First-principles data

diamond cubic Si, Ga–Ga complex (GaSi–GaSi), in its lowest form at each charge | HSE | change in defect formation energy at -1.5% volumetric strain under hydrostatic deformation, charge state 0: 90 meV | change in defect formation energy at +1.5% volumetric strain under hydrostatic deformation, charge state 0: -93 meV | change in defect formation energy at -2% biaxial strain in the (001) plane, most favorable orientation, charge state 0: 87 meV | change in defect formation energy at +2% biaxial strain in the (001) plane, most favorable orientation, charge state 0: -196 meV | formation enthalpy change of the defect in charge state 0 with uniaxial loading along [110] to -1% strain, preferred orientation: -16 meV | formation enthalpy change of the defect in charge state 0 with uniaxial loading along [110] to +1% strain, preferred orientation: -72 meV
ferroelectric orthorhombic HfO2, Ti substitutional on Hf (TiHf), in its lowest form at each charge | HSE (remark: the supercell may bias an open shell's anisotropy; not checked against measurements) | hydrostatic strain-induced shift in formation energy for charge state q = -2 at ΔV/V = -1.5%, with E_F at the valence band maximum: 88 meV | hydrostatic strain-induced shift in formation energy for charge state q = -2 at ΔV/V = +1.5%, with E_F at the valence band maximum: -80 meV | change in defect formation energy at -2% biaxial strain in the (001) plane for charge state -2, with the Fermi level at the VBM: 39 meV | change in defect formation energy at +2% biaxial strain in the (001) plane for charge state -2, with the Fermi level at the VBM: -103 meV | ΔE_f (q = -2, E_F = E_VBM) at -1% strain under uniaxial stress along [100]: -32 meV | ΔE_f (q = -2, E_F = E_VBM) at +1% strain under uniaxial stress along [100]: 28 meV
monoclinic ZrO2, Se substitutional on O (SeO), in its lowest form at each charge | HSE (remark: the supercell may bias an open shell's anisotropy; not checked against measurements) | hydrostatic strain-induced shift in formation energy for charge state q = -1 at ΔV/V = -1.5%, with E_F at the valence band maximum: 155 meV | hydrostatic strain-induced shift in formation energy for charge state q = -1 at ΔV/V = +1.5%, with E_F at the valence band maximum: -164 meV | change in defect formation energy at -2% biaxial strain in the (001) plane for charge state -1, with the Fermi level at the VBM: 867 meV | change in defect formation energy at +2% biaxial strain in the (001) plane for charge state -1, with the Fermi level at the VBM: -716 meV | ΔE_f (q = -1, E_F = E_VBM) at -1% strain under uniaxial stress along [100]: 63 meV | ΔE_f (q = -1, E_F = E_VBM) at +1% strain under uniaxial stress along [100]: -73 meV
β-Ga2O3 in C2/m, Os on Ga's site, in its lowest form at each charge | HSE (remark: the supercell may bias an open shell's anisotropy; not checked against measurements) | change in defect formation energy at -1.5% volumetric strain under hydrostatic deformation, charge state 0: 75 meV | change in defect formation energy at +1.5% volumetric strain under hydrostatic deformation, charge state 0: -72 meV | strain-induced shift in formation energy under -2% in-plane biaxial strain on (001), charge state q = 0: 168 meV | strain-induced shift in formation energy under +2% in-plane biaxial strain on (001), charge state q = 0: -182 meV | ΔE_f (q = 0) at -1% strain under uniaxial stress along [100]: 10 meV | ΔE_f (q = 0) at +1% strain under uniaxial stress along [100]: -10 meV
alpha-Al2O3 in R-3c, H–Si complex (H(i)–Si(Al)), in its lowest form at each charge | HSE (remark: the supercell may bias an open shell's anisotropy; not checked against measurements) | hydrostatic strain-induced shift in formation energy for charge state q = -1 at ΔV/V = -1.5%, with E_F at the valence band maximum: 241 meV | hydrostatic strain-induced shift in formation energy for charge state q = -1 at ΔV/V = +1.5%, with E_F at the valence band maximum: -240 meV | change in defect formation energy at -2% biaxial strain in the (001) plane for charge state -1, with the Fermi level at the VBM: 491 meV | change in defect formation energy at +2% biaxial strain in the (001) plane for charge state -1, with the Fermi level at the VBM: -714 meV | strain-induced shift in formation energy for the lowest-energy defect orientation, uniaxial stress along [100], -1% strain, q = -1, E_F = E_VBM: 84 meV | strain-induced shift in formation energy for the lowest-energy defect orientation, uniaxial stress along [100], +1% strain, q = -1, E_F = E_VBM: -128 meV
ZnGaInO4 in P2/m, vacancy–N complex (VIn–NO), with its cations ordered, in its lowest form at each charge | HSE (remark: depends on the cell's size; not checked against measurements) | hydrostatic strain-induced shift in formation energy for charge state q = +2 at ΔV/V = -1.5%, with E_F at the valence band maximum: 234 meV | hydrostatic strain-induced shift in formation energy for charge state q = +2 at ΔV/V = +1.5%, with E_F at the valence band maximum: -262 meV | change in defect formation energy at -2% biaxial strain in the (001) plane for charge state +2, with the Fermi level at the VBM: -554 meV | change in defect formation energy at +2% biaxial strain in the (001) plane for charge state +2, with the Fermi level at the VBM: 313 meV | ΔE_f (q = +2, E_F = E_VBM) at -1% strain under uniaxial stress along [100]: -2 meV | ΔE_f (q = +2, E_F = E_VBM) at +1% strain under uniaxial stress along [100]: -14 meV
4H-SiC, O–B complex (O(i)–B(C)), in its lowest form at each charge | HSE (remark: not checked against measurements) | hydrostatic strain-induced shift in formation energy for charge state q = +1 at ΔV/V = -1.5%, with E_F at the valence band maximum: 268 meV | hydrostatic strain-induced shift in formation energy for charge state q = +1 at ΔV/V = +1.5%, with E_F at the valence band maximum: -261 meV | change in defect formation energy at -2% biaxial strain in the (001) plane for charge state +1, with the Fermi level at the VBM: 826 meV | change in defect formation energy at +2% biaxial strain in the (001) plane for charge state +1, with the Fermi level at the VBM: -669 meV | strain-induced shift in formation energy for the lowest-energy defect orientation, uniaxial stress along [100], -1% strain, q = +1, E_F = E_VBM: 177 meV | strain-induced shift in formation energy for the lowest-energy defect orientation, uniaxial stress along [100], +1% strain, q = +1, E_F = E_VBM: -138 meV
C in Fd-3m, Nb on C's site, in its lowest form at each charge | HSE | change in defect formation energy at -1.5% volumetric strain under hydrostatic deformation, charge state 0: 670 meV | change in defect formation energy at +1.5% volumetric strain under hydrostatic deformation, charge state 0: -655 meV | change in defect formation energy at -2% biaxial strain in the (001) plane, most favorable orientation, charge state 0: 1350 meV | change in defect formation energy at +2% biaxial strain in the (001) plane, most favorable orientation, charge state 0: -1660 meV | formation enthalpy change of the defect in charge state 0 with uniaxial loading along [110] to -1% strain, preferred orientation: 299 meV | formation enthalpy change of the defect in charge state 0 with uniaxial loading along [110] to +1% strain, preferred orientation: -413 meV